Simulation summary

| compound | case | functional | remark | result |
|---|---|---|---|---|
| aqueous cleavage of the B-N bond of B(NH2)(OH)-NHB(NH2)2 (a cluster model of boron nitride) by acid hydrolysis with H3O⁺ | explicit solvation by 3 further H2O, 1 mol dm⁻³ etchant, by an associative mechanism | ωB97M-V/C-PCM//B3LYP-D4 | this method missed its lab check | Gibbs energy of the third intermediate relative to the separated reactants (adduct, 25 °C) -50.9 kJ/mol; Gibbs energy of the fourth transition state relative to the separated reactants (B-N breaks, 25 °C) -11.0 kJ/mol; Gibbs energy of the product complex relative to the separated reactants (25 °C) -38.3 kJ/mol |
| Si-N bond scission by aqueous HF in Si(NH2)F2-NH2 (a model cluster for Si3N4) | explicit solvation by 3 further H2O, 1 mol dm⁻³ etchant, by an associative mechanism | r2SCAN-D4/SMD//B3LYP-D4 | this method missed its lab check | Gibbs energy of the third intermediate relative to the separated reactants (adduct, 25 °C) -63.4 kJ/mol; Gibbs energy of the fourth transition state relative to the separated reactants (Si-F forms, 25 °C) -31.9 kJ/mol; Gibbs energy of the fourth intermediate relative to the separated reactants (adduct, 25 °C) -114.7 kJ/mol; Gibbs energy of the fifth transition state relative to the separated reactants (Si-N breaks, 25 °C) -60.6 kJ/mol; Gibbs energy of the product complex relative to the separated reactants (25 °C) -82.1 kJ/mol |
| the aqueous cleavage of the Sb-O bond of Sb(OH)2-OSb(OH)2 (a cluster model of the native oxide of a III-V compound of Sb) by F⁻ | 3 further explicit waters, etchant at 1 mol/L, associative path | PBE0-D3(BJ)/SMD//B3LYP-D4 | this method missed its lab check | Gibbs energy of the third intermediate relative to the separated reactants (adduct, 25 °C) 55.3 kJ/mol; Gibbs energy of the product complex relative to the separated reactants (25 °C) 36.0 kJ/mol |
| the aqueous cleavage of the Si-Si bond of SiH2(OH)-SiF3 (a cluster model of silicon) by HF2⁻ | 3 further explicit waters, etchant at 1 mol/L, associative path | LC-ωPBE-D3(BJ)/SMD//B3LYP-D4 | this method missed its lab check | Gibbs energy of the third intermediate relative to the separated reactants (with the bond broken and a new group on the center, 25 °C) 28.6 kJ/mol; Gibbs energy of the product complex relative to the separated reactants (25 °C) -99.4 kJ/mol |
| hydrolytic scission of the Si–N linkage of Si(NH2)2(OH)-NHSiH3, a molecular model of silicon nitride, facilitated by 1,2-diaminoethane in aqueous medium | explicit solvation by 3 further H2O, 1 mol dm⁻³ etchant, by an associative mechanism | PBE0-D3(BJ)/SMD//B3LYP-D4 | this method missed its lab check | Gibbs energy of the third intermediate relative to the separated reactants (adduct, 25 °C) 15.1 kJ/mol; Gibbs energy of the fourth transition state relative to the separated reactants (Si-N breaks, 25 °C) 28.7 kJ/mol; Gibbs energy of the product complex relative to the separated reactants (25 °C) -23.4 kJ/mol |
| breaking of the Si–N bond by an aqueous F⁻ ion in a Si(OSiH3)2(OH)-NHSiH3 cluster representing silicon oxynitride | explicit solvation by 3 further H2O, 1 mol dm⁻³ etchant, by an associative mechanism | ωB97M-V/SMD//B3LYP-D4 | this method missed its lab check | Gibbs energy of the third intermediate relative to the separated reactants (adduct, 25 °C) 40.6 kJ/mol; Gibbs energy of the product complex relative to the separated reactants (25 °C) 7.6 kJ/mol |
| reaction in water of the HF2⁻ anion with the silicon nitride model compound Si(NH2)2F-NHSiH3 to break the Si–N bond | explicit solvation by 4 further H2O, 1 mol dm⁻³ etchant, by an associative mechanism | ωB97M-V/C-PCM//B3LYP-D4 | this method missed its lab check | Gibbs energy of the third intermediate relative to the separated reactants (adduct, 25 °C) -5.9 kJ/mol; Gibbs energy of the fourth transition state relative to the separated reactants (H transfer, 25 °C) 8.5 kJ/mol; Gibbs energy of the fourth intermediate relative to the separated reactants (adduct, 25 °C) 6.4 kJ/mol; Gibbs energy of the fifth transition state relative to the separated reactants (H transfer, 25 °C) 25.0 kJ/mol; Gibbs energy of the fifth intermediate relative to the separated reactants (adduct, 25 °C) 16.5 kJ/mol; Gibbs energy of the sixth transition state relative to the separated reactants (Si-N breaks, 25 °C) 17.8 kJ/mol |
| aqueous reaction SiF3-N(SiH3)2 + HF + HCl (Si–N cleavage, silicon nitride cluster model) | 1 M pre-complexed etchant, +3 explicit H2O, associative route | r2SCAN-D4/SMD//B3LYP-D4 | this method missed its lab check | Gibbs energy of the third intermediate relative to the separated reactants (adduct, 25 °C) -10.1 kJ/mol; Gibbs energy of the fourth transition state relative to the separated reactants (Si-N breaks, 25 °C) -2.0 kJ/mol; Gibbs energy of the product complex relative to the separated reactants (25 °C) -43.9 kJ/mol |
| reaction in which HF2⁻, accompanied by NH4⁺, splits the Si–N bond of the silicon nitride model fragment Si(NH2)2(OH)-NHSiH3 in an aqueous medium | 1 M pre-complexed etchant, +3 explicit H2O, associative route | PBE0-D3(BJ)/SMD//B3LYP-D4 | this method missed its lab check | Gibbs energy of the third intermediate relative to the separated reactants (adduct, 25 °C) -40.2 kJ/mol; Gibbs energy of the fourth transition state relative to the separated reactants (H transfer, 25 °C) -21.6 kJ/mol; Gibbs energy of the fourth intermediate relative to the separated reactants (adduct, 25 °C) -19.7 kJ/mol; Gibbs energy of the fifth transition state relative to the separated reactants (H transfer, 25 °C) -11.5 kJ/mol; Gibbs energy of the fifth intermediate relative to the separated reactants (adduct, 25 °C) -11.5 kJ/mol; Gibbs energy of the sixth transition state relative to the separated reactants (Si-N breaks, 25 °C) 0.6 kJ/mol |
| Si-N bond scission by aqueous HF in SiF3-NHSiH3 (a model cluster for Si3N4) | explicit solvation by 3 further H2O, 1 mol dm⁻³ etchant, by an associative mechanism | PBE0-D3(BJ)/SMD//B3LYP-D4 | this method missed its lab check | Gibbs energy of the third intermediate relative to the separated reactants (adduct, 25 °C) -39.3 kJ/mol; Gibbs energy of the fourth transition state relative to the separated reactants (Si-N breaks and H transfer, 25 °C) 2.1 kJ/mol; Gibbs energy of the product complex relative to the separated reactants (25 °C) -57.3 kJ/mol |
| Al–O bond-breaking reaction between HF2⁻ and Al(OH)2(H2O)-OSi(OH)3 (aluminum silicate in the cluster approximation) under aqueous conditions | 3 additional explicit waters, etchant concentration 1 mol/L, via initial coordination of the entering group to the metal | ωB97M-V/SMD//B3LYP-D4 | this method missed its lab check; includes the metal's uptake of water; the metal may hold too few waters; forms with a further bridge, which can be much lower, were left out | Gibbs energy of the third intermediate relative to the separated reactants (with the bond whole and a new group other than water on the metal, 25 °C) -46.1 kJ/mol; Gibbs energy of the product complex relative to the separated reactants (25 °C) -64.7 kJ/mol |
| hydrolytic Si–O cleavage facilitated by aqueous ethylenediamine in a SiF3-OSi(OH)3 cluster representing SiO2 | explicit solvation by 3 further H2O, 1 mol dm⁻³ etchant, by an associative mechanism | ωB97M-V/C-PCM//B3LYP-D4 | this method missed its lab check | Gibbs energy of the third intermediate relative to the separated reactants (adduct, 25 °C) -52.5 kJ/mol; Gibbs energy of the fourth transition state relative to the separated reactants (Si-O breaks and H transfer, 25 °C) -20.3 kJ/mol; Gibbs energy of the product complex relative to the separated reactants (25 °C) -43.5 kJ/mol |
| hydrolytic scission of the Si–N linkage of Si(NH2)3-NHSiH3, a molecular model of silicon nitride, facilitated by 1,2-diaminoethane in aqueous medium | explicit solvation by 3 further H2O, 1 mol dm⁻³ etchant, by an associative mechanism | r2SCAN-D4/SMD//B3LYP-D4 | this method missed its lab check | Gibbs energy of the third intermediate relative to the separated reactants (adduct, 25 °C) -10.2 kJ/mol; Gibbs energy of the fourth transition state relative to the separated reactants (H transfer, 25 °C) 44.4 kJ/mol; Gibbs energy of the fourth intermediate relative to the separated reactants (adduct, 25 °C) 41.0 kJ/mol; Gibbs energy of the fifth intermediate relative to the separated reactants (adduct, 25 °C) 18.7 kJ/mol; Gibbs energy of the sixth transition state relative to the separated reactants (Si-N breaks, 25 °C) 29.3 kJ/mol; Gibbs energy of the product complex relative to the separated reactants (25 °C) -20.4 kJ/mol |
| rupture of the Si–N linkage of Si(NH2)2(OH)–N(SiH3)2 (a molecular model of silicon nitride) by HF and H3O⁺ acting together in water | 1 M pre-complexed etchant, +3 explicit H2O, associative route | ωB97M-V/SMD//B3LYP-D4 | this method missed its lab check | Gibbs energy of the third intermediate relative to the separated reactants (adduct, 25 °C) -102.1 kJ/mol; Gibbs energy of the fourth intermediate relative to the separated reactants (adduct, 25 °C) -89.5 kJ/mol; Gibbs energy of the fifth transition state relative to the separated reactants (2 H transfers, 25 °C) -58.5 kJ/mol; Gibbs energy of the fifth intermediate relative to the separated reactants (adduct, 25 °C) -105.6 kJ/mol; Gibbs energy of the sixth transition state relative to the separated reactants (Si-N breaks, 25 °C) -88.8 kJ/mol; Gibbs energy of the product complex relative to the separated reactants (25 °C) -142.3 kJ/mol |
| the aqueous cleavage of the Si-N bond of Si(OH)3-NH2 (a cluster model of silicon nitride) by NH2O⁻ | 3 further explicit waters, etchant at 1 mol/L, associative path | r2SCAN-D4/SMD//B3LYP-D4 | this method missed its lab check | Gibbs energy of the third intermediate relative to the separated reactants (adduct, 25 °C) -17.1 kJ/mol; Gibbs energy of the fourth transition state relative to the separated reactants (Si-N breaks, 25 °C) -11.0 kJ/mol; Gibbs energy of the product complex relative to the separated reactants (25 °C) -55.5 kJ/mol |
| reaction of the silicon oxynitride model cluster Si(OSiH3)2(NH2)-OSiH3 with HF in water to break the Si–O bond | explicit solvation by 3 further H2O, 1 mol dm⁻³ etchant, by an associative mechanism | r2SCAN-D4/SMD//B3LYP-D4 | this method missed its lab check | Gibbs energy of the third intermediate relative to the separated reactants (adduct, 25 °C) 2.2 kJ/mol; Gibbs energy of the fourth intermediate relative to the separated reactants (adduct, 25 °C) 2.6 kJ/mol; Gibbs energy of the product complex relative to the separated reactants (25 °C) -28.8 kJ/mol |